DFT results

Compound & Symmetry & System & Method & Remark & Result \\
\hline
Al3As2Se & No. 164 & - & SevenNet-l3i5 (machine-learned potential) & - & lowest zone-center optical phonon frequency (negative if imaginary) 58.57 cm^-1 \\
C6H5BrN2 & No. 2 & at 4 gigapascals & rVV10 & - & cell volume per atom 10 Å³ per atom \\
TcAuF6 & R-3 & - & PET-MAD-S 1.6 (machine-learned potential) & without LO-TO splitting & maximum zone-center phonon frequency (no LO-TO splitting) 575 cm^-1 \\
EuRuAs & P4/nmm & - & rVV10+SOC & - & magnetization M 2.4 μB per atom \\
ScCu7O12 & No. 204 & - & MACE-MPA-0 (machine-learned potential) & - & polycrystalline shear modulus in the Voigt-Reuss-Hill approximation 52.87 GPa; Hill-averaged Young's modulus 144.5 GPa; elastic constant C11 234.8 GPa; elastic constant C12 152.2 GPa; elastic constant C44 62.37 GPa; isotropic Poisson ratio (VRH) 0.366 \\
AsOF & No. 4 & initial structure: P1 & SevenNet-0+D3(BJ) (machine-learned potential) & - & K_0 13 GPa \\
Pb4H8N2S2 & No. 15 & - & hybrid DFT (HSE06) & - & theoretical band-gap energy 2.2 eV \\
FeCoPtNi & No. 47 & -0.5% isotropic strain within the (001) plane & DFT (PBEsol) & - & density of states within about 0.2 eV of the Fermi energy 0.751 states/eV per atom; spin polarisation near the Fermi level -36.33 %; maximum atom-resolved spin moment 2.839 μB; E_strained − E_unstrained 0.664 meV per atom; mean in-plane normal stress in the tension-positive convention -1.760 GPa \\
MnCo2Ga3 & P4/mmm & - & HISS & - & theoretical band-gap energy 0.0 eV \\
Cu5InF8 & No. 12 & - & DFT (LDA) & doubtful: it includes the strain energy of another functional's geometry & formation energy -1.4 eV per atom \\
NiTiO3 & Pnma & - & DFT (PBEsol) & doubtful: the gap is so narrow that the bands may be crossed or inverted & theoretical band-gap energy 0.0 eV \\
IrSn2 & No. 225 & -1.5% isotropic strain within the (110) plane & MS1 & - & density of states within about 0.2 eV of the Fermi energy 0.399 states/eV per atom; Fermi-surface average of v_F 7.827 10⁵ m/s; E_strained − E_unstrained 5.151 meV per atom; mean in-plane normal stress in the tension-positive convention -2.382 GPa \\